Simulation summary

We ran HSE06 on cubic Pb3SnO (Pm-3m) and found that its incompressibility is 59 GPa. When tetragonal Ti4RhAu3 (I4/mmm) is calculated with r2SCAN, the incompressibility is 170 GPa. We ran PBEsol on cubic HfRe (Pm-3m) and found that its incompressibility is 222 GPa. We ran PET-OMAD-S (machine-learned potential) on triclinic Zn2GeSiSb3P (P1) and found that its incompressibility is 58 GPa. We ran PET-OMat-S (machine-learned potential) on rhombohedral SrCdC2N4 (R-3m) (SL with (m, n) = (1, 1)) and found that its incompressibility is 67 GPa. We ran SevenNet-0 (machine-learned potential) on ScCu5 (F-43m) and found that its incompressibility is 113 GPa. We ran PET-OMat-S (machine-learned potential) on tetragonal La2TiNbGe2 (P-4m2) and found that its incompressibility is 62 GPa. When orthorhombic Hf3InN (Pmmm) is calculated with PET-OMAD-S (machine-learned potential), the incompressibility is 127 GPa. We ran PBEsol on CuCoZnGa (F-43m) and found that its incompressibility is 162 GPa. We ran PBEsol on tetragonal BaScGaTe4 (P-42m) and found that its incompressibility is 24 GPa. We ran PBEsol on rhombohedral TiSi3C4 (R3m) and found that its incompressibility is 205 GPa. We ran SevenNet-l3i5 (machine-learned potential) on monoclinic NaLi2N9 (C2/m) and found that its incompressibility is 34 GPa. When tetragonal LiAgGa2Se4 (I-4) is calculated with MACE-MPA-0 (machine-learned potential), the incompressibility is 38 GPa. We ran PBEsol on tetragonal TiNi3Li2 (P4/mmm) and found that its incompressibility is 106 GPa. We ran PBEsol on tetragonal Zn2SnGeAs4 (I-4) and found that its incompressibility is 64 GPa. When orthorhombic Al4NP3 (Amm2) is calculated with PBEsol, the incompressibility is 98 GPa.